- a Si dangling bond (backed by one Ge, one O and one Si) near the interface of HfO2/SiO2 on Si0.75Ge0.25(001) strained to Si, 0.6 Å into the Si0.75Ge0.25 from interface 1, the upper (001) face of Si0.75Ge0.25 against SiO2, total charge -1, reaction: Si-H → H in one of that atom's back bonds: r²SCAN (remark: one path at one site in one model; the end is hardly a minimum; a carrier stays in the bands, so the reacting atoms have another charge; the same calculation in HSE06 missed its lab check) Ea,rev 0.02 eV, EFS − EIS 2.13 eV
- Si(100)(2×1)-F, one F atop each dimer atom, etch step (*Ge)2SiF2 + F(g) → (*Ge)SiF3 + *Ge• (F• breaking the Si-Ge back bond, from the Si side; once the site has reacted with 1 F2; Ge in place of three of the site's Si neighbours), 1.18 nm² cell: rev-vdW-DF2//r2SCAN+rVV10 (remark: r2SCAN+rVV10 missed its lab check on barriers; a barrierless path may exist; its electronic state is in doubt; semilocal DFT tends to lower or remove radicals' barriers; the path was followed in a higher electronic state; the saddle covers only a later part of the step; the saddle covers only part of the step) reverse reaction barrier 0.48 eV
- defect-free O site near the all-amorphous interface of Al2O3 on InGaZnO4, 0.7 Å into the amorphous InGaZnO4 from interface 2, total charge +1, reaction: O-H → H on another O, sought towards the channel's middle: r²SCAN (remark: one path at one site in one model; the products have a lower arrangement; not checked against measurements) Ea,rev 0.10 eV, EFS − EIS 0.15 eV
- otherwise H-covered Si(001)-2×1, reaction SiH2CH3* + H* → SiH2* + CH4(g) (elimination from an adsorbed fragment; the group's CH3 leaves with the other site's H) at the two atoms of one dimer (Ge-SiH2CH3 and Ge-H), 2.36 nm² cell: HSE06-D3(BJ)//r2SCAN+rVV10 (remark: not checked against measurements; the path's product lies well above the lowest) reverse activation energy from the adsorbed products 0.91 eV